Computed values

According to HSE06@PBE, CsRbTl2Cl6 [F-43m] has a computed band gap of 1.58 eV.